Y2MnO4 in Cmce was studied in PBE+U, where its formation energy equals -3.2 eV per atom.